Computed values

| Crystal | Case | Functional | Remark | Result |
|---|---|---|---|---|
| gaseous PtO3 | name: platinum trioxide | ωB97M-V//ωB97X-D3(BJ) | the singlet is spin-contaminated, so the true gap is probably about twice this | electronic energy of the singlet relative to the triplet 0.36 eV |
| wurtzite GaN with La on 16.7% of the cation sites | (0001) film at -3% biaxial strain, one quasi-random Ga40La8N48 cell | GGA-PBEsol | the same calculation in r2SCAN+rVV10 missed its lab check | optical permittivity perpendicular to c 6.67; optical permittivity along c 7.02 |
| gas-phase dissociation CuCl(C2Me2)⁺ → Cu(C2Me2) + Cl⁺ | C2Me2: 2-butyne | ωB97M-V//ωB97X-D3(BJ) | not checked against measurements; the double hybrid and the other functionals disagree | dissociation energy at 0 K 9.17 eV |
| a-MoO3 vs. a-HfO2 substrate pair (the former modeling Mo native oxide with 4.1 OH/nm², the latter with 6.7 OH/nm²) | initial uptake of MoO2Cl2 after the inhibitor butylphosphonic acid (100 Pa; a layer with a one-molecule gap in each cell wherever it stays), partial pressure of the precursor: 10 Pa | transition-state theory on r2SCAN+rVV10 (no better than guessing on published processes) | this method missed its lab check on sticking probabilities; first steps on ideal surfaces, not a film's selectivity; one patch of a glass that a learned potential made; the limits are for a further step that takes 1 s or no time; this approach missed its lab check on selectivity; uptake on HfO2 is rough; uptake on oxidised Mo is rough | lower limit of log10 of the uptake rate on oxidised Mo over that on HfO2 (250 °C) -3.2; lower limit of log10 of the uptake rate on oxidised Mo over that on HfO2 (400 °C) -3.4; lower limit of log10 of the uptake rate on oxidised Mo over that on HfO2 (550 °C) -3.1; upper limit of log10 of the uptake rate on oxidised Mo over that on HfO2 (250 °C) -0.5; upper limit of log10 of the uptake rate on oxidised Mo over that on HfO2 (400 °C) -0.3; upper limit of log10 of the uptake rate on oxidised Mo over that on HfO2 (550 °C) -0.3 |
| atomic Cl adsorbate on the Mo5Si3(110) surface with Si termination | - | rev-vdW-DF2 | this method missed its lab check on binding energies | harmonic free energy of adsorption at 10 Pa (200 °C) -2.88 eV; harmonic free energy of adsorption at 10 Pa (300 °C) -2.67 eV; harmonic free energy of adsorption at 10 Pa (400 °C) -2.46 eV |
| gaseous tris(acetylacetonato)iridium (Ir(acac)3) | Ir atom (bonded to 6 O), molecule in vacuo | PBEsol ΔSCF on r2SCAN+rVV10 geometries | its lab check passed, but lacked some of these elements; its calibration, in a metal, may not carry over; less sure for a transition metal in a compound | core-level Ir 4f7/2 binding energy (from the vacuum level, calibrated to one measured line) 67.12 eV |
| bare Co(0001) | bis(cyclopentadienyl)cobalt adsorbed on a full inhibitor layer of (dimethylamino)trimethylsilane (bound by SiMe3(NMe2) → SiC5H14N* + ½ H2; 2.0 per nm²), 1.47 nm² cell | transition-state theory on r2SCAN+rVV10 | not checked against measurements; with estimated vibrations | Arrhenius activation energy of molecular desorption (250 °C) 0.60 eV; log10 of the prefactor of molecular desorption in s⁻¹ (250 °C) 16.5; log10 of the rate constant of molecular desorption in s⁻¹ (150 °C) 9.3; log10 of the rate constant of molecular desorption in s⁻¹ (250 °C) 10.7; log10 of the rate constant of molecular desorption in s⁻¹ (350 °C) 11.6 |
| amorphous Si3N4 surface with 4.3 NH2 nm⁻² and 4.3 NH nm⁻² | reaction N-H* + LaCp3 → N-La(C5H5)2* + CpH (LaCp3 = tris(cyclopentadienyl)lanthanum), 1.16 nm² slab cell, gas phase at 10 Pa | transition-state theory on r2SCAN+rVV10 | not checked against measurements; its edge-sharing tetrahedra may be unusually reactive; one patch of a glass that a learned potential made; the slab has a lower form | Arrhenius activation energy of desorption of the gaseous product (250 °C) 0.46 eV; log10 of the prefactor of desorption of the gaseous product in s⁻¹ (250 °C) 16.5; log10 of the rate constant of desorption of the gaseous product in s⁻¹ (250 °C) 12.1 |